DFT results

formula	symmetry	case	method	remark	result	measured
ordered ZrS1.5Se0.5	Fmm2	at 12 GPa	LDA	-	calculated bandgap energy 0.00 eV	-
Pd2CuIn	Fm-3m	-	LDA (VWN)	-	N(E) within ~0.2 eV of EF 0.412 states/eV per atom; mean Fermi speed 7.964 10⁵ m/s	-
C7H6N2	P2_1	at 1 GPa	SCAN+rVV10	-	calculated Eg (direct) 3.701 eV	-
hexagonal Ge2Bi2Te5	-	under biaxial strain of -0.8% in the (0001) plane	rev-vdW-DF2	doubtful	conduction-band effective mass 0.10 m₀	-
MoFe3B4	Pm	-	PBEsol	-	avg. NN distance at the Fe site (7 neighbors) 2.174 Å	-
tetragonal scheelite BiVO4	-	-	HSE06	-	calculated bandgap energy 3.41 eV	-
ZrSeTe	I2_12_12_1	-0.5% axial strain in the [010] direction	evGW0@r2SCAN	-	calculated bandgap energy 2.31 eV	-
CBrN	R3m	-	LDA	-	E_f 0.38 eV/atom	CBrN (Pmmn): formation enthalpy 33.58 kcal/mol (298 K)
BaRuPF	P4/nmm	+2% axial strain in the [100] direction	r2SCAN	-	volume per atom 19.6 Å^3/atom	-
As2Ge3S3Te3	R3m	using the Sc2Ge3S3Te3 cell parameters	HSE12s	-	calculated bandgap energy 0.00 eV	-
BeTl2TiTe4	Fmm2	-	PET-OMat-S (machine-learned potential)	-	volume per atom 31.2 Å^3/atom	-
Sr4NbSb3O14	Cm	under biaxial strain of -1% in the (001) plane	SevenNet-l3i5 (machine-learned potential)	-	volume per atom 14.4 Å^3/atom	-